Calculated properties

- α-cristobalite SiO2(101) with 4.9 single silanols per nm², reaction O-TiBr3* + H2O → O-TiBr2(OH)* + HBr (co-reactant's ligand exchange; following O-H* + TiBr4 → O-TiBr3* + HBr; the grafted Ti is bonded to one O of the surface), 1.63 nm² cell: transition-state theory on HSE06-D3(BJ)//r2SCAN+rVV10 with a CCSD(T) cluster correction (remark: r2SCAN+rVV10 missed its lab check on barriers) lg(r/s⁻¹) per vacant site for reaction from the gas phase at 200 °C and 1 Torr -0.2, lg(r/s⁻¹) per vacant site for reaction from the gas phase at 300 °C and 1 Torr -0.1, lg(r/s⁻¹) per vacant site for reaction from the gas phase at 400 °C and 1 Torr 0.0, base-10 logarithm of the forward reaction rate constant (s⁻¹) from the adsorbed complex at 100 °C -1.0, base-10 logarithm of the forward reaction rate constant (s⁻¹) from the adsorbed complex at 200 °C 1.7, base-10 logarithm of the forward reaction rate constant (s⁻¹) from the adsorbed complex at 300 °C 3.5